Simulation summary

Compound  Space group  Case  Theory  Remark  Result  lab value
1T-HfS2  -  freestanding sheet, number of layers: 4  SevenNet-0+D3(BJ) (machine-learned potential)  -  cleavage energy 0.4 J/m2  -
HfTaPtSe6  Cm  sheet, 2 layers  r²SCAN+rVV10  doubtful  work function 4.7 eV  -
stage-1 LiC6(10-10) slab  -  11.2-Å-thick slab  r²SCAN  doubtful: it includes the strain energy of another functional's geometry  surface energy 4.1 J/m2  -
AgGa2  P4/mmm  neutral Ag vacancy, 24-atom cell, Ga-rich  PBE  -  formation energy 0.3 eV  -
C40 TaSi2  P6422  (0001) surface, 8.7 Å film  r²SCAN  doubtful: it includes the strain energy of another functional's geometry  surface energy 2.5 J/m2  -
Li2HCl  R-3m  (10-10) surface, 6.7 Å film  HSE06@PBE  -  electron affinity 1.6 eV  -
hessite (Ag2Te)  -  (001) surface, 15.2-Å-thick slab  optB88-vdW  -  work function 4.4 eV  -
BaSr2Ti3O9  P-3m1  substitutional Sb on the Ti site (SbTi) (site 1 of 2), site fraction 1/9  PBE  -  lattice constant a 5.636 Å; lattice constant c 6.894 Å; mean distance from the doped site to its 6 nearest neighbours 1.993 Å; change in volume per atom 1.439 %  -
ordered In0.25Ga0.75N  P63mc  -  r²SCAN  -  lattice constant a 6.547 Å; lattice constant c 5.314 Å  -
ZnTe  P63mc  (10-10) surface, 5.0 Å film  PBE+D4  doubtful: it includes the strain energy of another functional's geometry  surface energy 0.7 J/m2  ZnTe (F-43m): surface energy 0.56 J/m² ((110) face, fracture energy, fracture experiments)
Ti3Mo4  C2/m  -  PBE  -  formation energy -0.1 eV/atom  -
GeSi2C2Sn  Cm  (010) surface, 3.4 Å film  r²SCAN  -  electron affinity 3.6 eV  -